Calculated properties

HSE06 run on Al₃PAs₂ [I-4m2] finished: theoretical direct gap E_g,dir = 2.538 eV
r2SCAN+D3(BJ) run on ZrHfS₂Se₂ [Pm], atomically thin sheet, 2-layer slab finished: theoretical direct gap E_g,dir = 1.002 eV
HISS run on ZnHg₂MgS₄ [R3m] finished: theoretical direct gap E_g,dir = 1.983 eV
optB88-vdW run on Cs3F2Cl [P-3m1], (10-10) surface, 11.4 Å film finished: theoretical direct gap E_g,dir = 3.911 eV
r2SCAN+D3(BJ)-ATM run on AlGaB₂P₄ [Cm] finished: theoretical direct gap E_g,dir = 1.177 eV
r2SCAN run on Al₂InAsSb₂ [Imm2], (010)-oriented surface, 19.4 Å thin film finished: theoretical direct gap E_g,dir = 1.348 eV
HSE06 run on SrYAgSTe2 [Cmcm], (010) surface, 21.4 Å film finished: theoretical direct gap E_g,dir = 1.729 eV
TASK run on WCaO₄ [I4₁/amd] finished: theoretical direct gap E_g,dir = 5.742 eV